BaMg$_{3}$Te$_{4}$ in P4/mmm by vdW-DF-cx -> computed minimum direct energy gap 0.561 eV
BaSr$_{2}$O$_{3}$ in P$\bar{3}$m1 by HSE06 -> computed minimum direct energy gap 4.179 eV
BCl in P42/nmc, at 1.5 GPa by DD-RSH-CAM -> computed minimum direct energy gap 5.768 eV
Tl$_{2}$ThSnS$_{4}$ in P2/m by DSH -> computed minimum direct energy gap 1.940 eV
BaCaF$_{2}$Br$_{2}$ in P4mm by LDA -> computed minimum direct energy gap 4.352 eV
TlSbF6 in R-3 by r2SCAN (remark: doubtful: two programs disagree under PBEsol) -> computed minimum direct energy gap 5.145 eV
Au2InAlTe4 in I-4, on the lattice of Ag2InAlTe4 by HSE12+SOC -> computed minimum direct energy gap 0.527 eV
ordered ZnS$_{0.5}$Se$_{0.5}$ in P$\bar{4}$m2, at a pressure of 4.5 GPa by r2SCAN0 -> computed minimum direct energy gap 3.938 eV
AgNCO in P2$_{1}$/m, +2% biaxial strain parallel to (001) by HSE06+D3 -> computed minimum direct energy gap 4.604 eV
Ba3OTe2 in P-3m1 by r2SCAN -> computed minimum direct energy gap 2.058 eV
Li$_{2}$TiCl$_{6}$ in R$\bar{3}$ by HSE12s -> computed minimum direct energy gap 3.837 eV
Al2PAs in R3m by RS-DDH -> computed minimum direct energy gap 2.946 eV
Mg2AgInSe4 in I-42m, +1.5% biaxial strain in the (100) plane by r2SCAN -> computed minimum direct energy gap 1.595 eV
ordered Sc$_{0.5}$Al$_{0.5}$N in P$\bar{4}$m2, +1% biaxial strain parallel to (110) by DD-RSH-CAM -> computed minimum direct energy gap 4.843 eV
MgIn$_{2}$S$_{4}$ in P$\bar{4}$2m, fixed MgIn$_{2}$Se$_{4}$ cell by RS-DDH+SOC -> computed minimum direct energy gap 2.839 eV
ScTaN2O in Pmc21 by MN12-SX -> computed minimum direct energy gap 3.156 eV
Mg2Zn2SeTe3 in Cm, on the lattice of Mg2Zn2STe3 by HSE06 -> computed minimum direct energy gap 2.318 eV
Mg$_{3}$MoP$_{4}$ in Pmn2$_{1}$, +1% uniaxial deformation along [100], cell otherwise fixed by r2SCAN -> computed minimum direct energy gap 1.151 eV
PbB2ZrS3O3 in P1 by HSE06 -> computed minimum direct energy gap 3.498 eV
Ca$_{2}$Mg$_{2}$SiGe in Pmc2$_{1}$, fixed Sr$_{2}$Mg$_{2}$SiGe cell by TASK -> computed minimum direct energy gap 0.732 eV
chalcopyrite MgSiP2 in I-42d, -2.25% uniaxial strain along [001] by DD-r2SCANH -> computed minimum direct energy gap 2.015 eV; vs lab value: unstrained MgSiP2 (chalcopyrite, I-42d): band gap 2.03 eV (298 K, pseudodirect, E perpendicular to c, photoconductivity)
alpha-Zn$_{2}$V$_{2}$O$_{7}$ in C2/c, -0.5% strain applied along the [001] axis by PBEsol -> computed minimum direct energy gap 2.548 eV
Zn3SSe2 in P3m1 by PBEsol -> computed minimum direct energy gap 1.333 eV
AgRhS$_{2}$ in P3m1 by HSE06 -> computed minimum direct energy gap 1.902 eV, ΔE relative to R$\bar{3}$m 73.33 meV/atom
CdHg$_{3}$Zn$_{4}$S$_{8}$ in P3m1 by GW (G₀W₀@r2SCAN) -> computed minimum direct energy gap 1.117 eV
BaTiS$_{3}$ in R$\bar{3}$c, fixed BaHfS$_{3}$ cell by r2SCANh -> computed minimum direct energy gap 0.846 eV; vs lab value: unstrained BaTiS3 (hexagonal, P63cm): band gap 0.3 eV (approximate value)
B$_{3}$N$_{2}$P in Imm2, -0.5% biaxial strain parallel to (100) by HSE06 -> computed minimum direct energy gap 1.707 eV
SrSn$_{3}$O$_{4}$ in P$\bar{6}$2c, fixed BaSn$_{3}$O$_{4}$ cell by r2SCAN -> computed minimum direct energy gap 2.256 eV
Sr$_{2}$Au$_{2}$AsPO$_{8}$ in Amm2 by r2SCAN -> computed minimum direct energy gap 2.498 eV
CuGaSn$_{2}$O$_{6}$ in R3 by HSE06 (remark: doubtful) -> computed minimum direct energy gap 0.589 eV
CsK$_{2}$P in Fm$\bar{3}$m by HSEsol -> computed minimum direct energy gap 1.813 eV
InGa$_{2}$Al$_{3}$As$_{4}$Sb$_{2}$ in Cm, +3% uniaxial deformation along [100], cell otherwise fixed by r2SCAN+SOC -> computed minimum direct energy gap 0.271 eV